rev-vdW-DF2 predicts that OSeW (P6̄m2, no. 187) has a lattice constant a of 3.031 angstrom, a lattice constant c of 11.85 angstrom, a volumetric mass density of 9.822 g/cc, a mean distance to the closest neighbouring atom of 2.314 angstrom, a shortest W–neighbor distance in the first coordination shell of 2.118 angstrom and a longest W bond length in the first coordination shell of 2.510 angstrom.
PBEsol predicts that Ru3AuAlB7 (Pm) (+1% biaxial strain in the (001) plane) has a lattice constant a of 4.069 angstrom, a lattice parameter b of 2.944 angstrom, a lattice constant c of 10.16 angstrom, a volumetric mass density of 8.257 g/cc, a mean distance to the closest neighbouring atom of 1.989 angstrom and a shortest B–neighbor distance in the first coordination shell of 1.768 angstrom.